Calculated properties

r2SCAN+rVV10 gives Th₃HfSb₅ (space group P6₃/mcm, no. 193) an E_f of -0.95 eV per atom.